## Tb2O2Te (I4/mmm)
DFT (PBEsol) results
enthalpy of formation: -2.96 eV atom⁻¹

## V2Lu (No. 191)
DFT (PBEsol) results
enthalpy of formation: 0.43 eV atom⁻¹

## Al8As7Sb (No. 121)
MACE-MPA-0 (machine-learned potential) results
enthalpy of formation: -0.43 eV atom⁻¹

## Sn2STe (No. 123)
MACE-MPA-0 (machine-learned potential) results
enthalpy of formation: -0.29 eV atom⁻¹

## CaGeTe2 (No. 123)
DFT (PBEsol) results
enthalpy of formation: -0.81 eV atom⁻¹

## SnMg2S2Te (No. 156)
r2SCAN meta-GGA results
enthalpy of formation: -1.00 eV atom⁻¹

## Zn2Hg2SnSe5 (No. 160)
DFT (PBEsol) results
enthalpy of formation: -0.34 eV atom⁻¹

## Al4Fe5V (No. 123)
SevenNet-l3i5 (machine-learned potential) results
enthalpy of formation: -0.40 eV atom⁻¹

## TaNaO2 (No. 160)
RPA@r2SCAN results
remark: doubtful: it includes the strain energy of another functional's geometry
enthalpy of formation: -2.40 eV atom⁻¹

## pyrite-type MgSe2
MACE-MPA-0 (machine-learned potential) results
remark: doubtful: it includes the strain energy of another functional's geometry
enthalpy of formation: -0.82 eV atom⁻¹

## TaSe2 (No. 136)
SevenNet-l3i5 (machine-learned potential) results
enthalpy of formation: -0.57 eV atom⁻¹

## TaMn2In (P4/mmm), spins ferromagnetic
RPA@PBEsol results
remark: doubtful: it includes the strain energy of another functional's geometry
enthalpy of formation: -0.01 eV atom⁻¹

## Nb2CuSb3 (No. 115)
HSE06 hybrid DFT results
remark: doubtful: it includes the strain energy of another functional's geometry
enthalpy of formation: -0.27 eV atom⁻¹

## Sn5Ge3O8 (No. 99), P4mm ordered phase, 17% dissimilar pairs
MACE-MPA-0 (machine-learned potential) results
remark: doubtful: it includes the strain energy of another functional's geometry
enthalpy of formation: -1.26 eV atom⁻¹

## SnZr4C2Se (No. 187)
r2SCAN+rVV10 results
enthalpy of formation: -1.19 eV atom⁻¹

## FeZrC2 (No. 129)
PET-OMat-S (machine-learned potential) results
enthalpy of formation: -0.38 eV atom⁻¹

## HgNb3Ta2 (No. 65)
r2SCAN meta-GGA results
enthalpy of formation: 0.08 eV atom⁻¹

## In2Al2P3Sb (Cm)
r2SCAN meta-GGA results
enthalpy of formation: -0.43 eV atom⁻¹

## Al4CuPt5 (No. 123)
DFT-LDA results
remark: doubtful: it includes the strain energy of another functional's geometry
enthalpy of formation: -0.89 eV atom⁻¹

## Ti5SSe5Te4 (No. 156)
PET-MAD-S 1.6 (machine-learned potential) results
remark: doubtful: it includes the strain energy of another functional's geometry
enthalpy of formation: -1.13 eV atom⁻¹

## TiHf2GeO8 (No. 65)
vdW-DF results
enthalpy of formation: -3.01 eV atom⁻¹

## BeMg3N2O (No. 123)
HSE06 hybrid DFT results
enthalpy of formation: -1.35 eV atom⁻¹

## Cd3AuCa (No. 107)
MACE-MPA-0 (machine-learned potential) results
enthalpy of formation: -0.36 eV atom⁻¹

## Hg4ZnSe4Te (Imm2)
SevenNet-l3i5 (machine-learned potential) results
enthalpy of formation: -0.27 eV atom⁻¹

## KTlZn2P2 (P-3m1)
DFT (PBEsol) results
enthalpy of formation: -0.24 eV atom⁻¹

## Cu8Pb (I4/mmm)
SevenNet-0 (machine-learned potential) results
enthalpy of formation: 0.14 eV atom⁻¹

## ZnCaPH (No. 186)
MS-B86bl results
enthalpy of formation: -0.67 eV atom⁻¹

## WNbSi2C4 (No. 156)
r2SCAN-L results
enthalpy of formation: 0.07 eV atom⁻¹

## Y5Se7 (No. 12)
HSE06 hybrid DFT results
remark: doubtful: it includes the strain energy of another functional's geometry
enthalpy of formation: -2.13 eV atom⁻¹

## ZnRh3 (No. 44)
rMS-RPBEl results
remark: doubtful: it includes the strain energy of another functional's geometry
enthalpy of formation: -0.16 eV atom⁻¹

## Cu3POSe3 (No. 8)
DFT-LDA results
remark: doubtful: it includes the strain energy of another functional's geometry
enthalpy of formation: -0.38 eV atom⁻¹

## HBr3 (No. 11)
DFT-LDA results
enthalpy of formation: -0.46 eV atom⁻¹